Calculated properties

Interstitial N in gamma-InSe in R3m was studied in HSE06 hybrid DFT (remark: a lower state may be missing; this method missed its lab check), where its (-/0) thermodynamic transition level above the valence band edge equals 0.34 eV and its (-/0) thermodynamic transition level below the conduction band edge equals 0.82 eV. Within r2SCAN+rVV10, Ta(110) with Ru in a quarter of its top layer (remark: the added element's arrangement is assumed) is found to have a workfunction of 4.7 eV. The etch step *HfCl2 + *O + HF(g) + H2O(g) → *HfCl2-F + *O-H + H2O(g) (HF splitting its H-F bond over HfCl2 and O, with H2O as the proton's relay) on chlorinated m-HfO2(-111), terminal Cl 2.3 nm⁻², bridging Cl 6.9 nm⁻² (at a site where one Hf atom starts bonded to O at 1.98, O at 2.03, O at 2.06, O at 2.17, O at 2.31, Cl at 2.42, Cl at 2.73 Å, 1.31 nm² cell) was studied in ωB97M-V//r2SCAN+rVV10 (remark: not checked against measurements; includes the strain of a crowded layer), where its initial-state coadsorption energy E_coads for both molecules (negative values indicate binding) equals -0.82 eV, its reaction energy at infinite separation of both reactants and products equals 1.04 eV, its ΔE_rxn (separated reactants → separated products, most favourable site found) equals -1.26 eV and its reaction energy before product desorption, relative to the separated reactants equals 0.28 eV. Within HSE06 hybrid DFT, a near-interfacial C_i defect in the SiO2-on-4H-SiC(1-100) structure (0.9 Å into the 4H-SiC from interface 1, bonded to 3 C at charge +2, bonded to 3 C + 1 Si at charge -4) (remark: one site in one model; the defect moves or rebonds away from this site) is found to have a net spin magnetic moment in charge state -2 of 0.00 μ_B, a shortest bond length of the C atom, to C, charge state -2 of 1.41 Å and an atomic charge of C in the intrinsic atomic orbital basis, charge state -2 of 0.11 e. *SiIN(CH3)2 → *SiN(CH3)2 + *I on NbSi2(10-12) (Si-terminated) was studied in RPBE//rev-vdW-DF2 (remark: not checked against measurements), where its reaction energy at infinite separation of the adsorbed species equals -0.79 eV. Within ωB97M-V/SMD//B3LYP-D4, aqueous Sc(OH)2(H2O)-NHSc(OH)2(H2O) (before any attack on the bond shown by the dash, its lowest tautomer has a proton moved) is found to have a WBI(Sc–N_leaving) of 0.46, a net atomic charge of the scandium centre from intrinsic atomic orbitals of 1.43 e, an IAO partial charge of the leaving nitrogen atom of -1.04 e, a HOMO level of -10.562 eV and a lowest unoccupied molecular orbital (LUMO) energy (state may be diffuse) of 0.489 eV. The point defect K_{i} in zinc-blende Ge0.5Si0.5 was studied in HSE06 + a hydrogenic model with r2SCAN's band mass (remark: a lower state may be missing; this method missed its lab check), where its (0/+) thermodynamic transition level above the valence band edge equals 1.07 eV and its (0/+) thermodynamic transition level below the conduction band edge equals 0.02 eV. A Zn atom (bonded to 3 O; 3.35 Å from the defect) at an O vacancy holding one H (charge -1; as H on metal; the missing O was bonded to 1 In, 1 Ga and 1 Zn; nearest metals Zn at 1.5 Å, Ga at 1.9 Å, In at 2.2 Å, Zn at 2.7 Å and In at 3.1 Å) in low-density a-InGaZnO4 model with ρ = 5.24 g·cm⁻³ was studied in r2SCAN meta-GGA (remark: not checked against measurements; a learned potential made the glass; metals trap two of the electrons, and in HSE06 such forms are almost never as stable as charge +1; without the cell's charged background, about 0.2 eV higher per unit of positive charge; with the core hole its sign may differ), where its Zn 1s binding energy shift without final-state effects, relative to the Zn average in the defect-free film equals 0.29 eV and its defect-induced initial-state shift in the Zn 1s binding energy of the same atom equals -0.04 eV.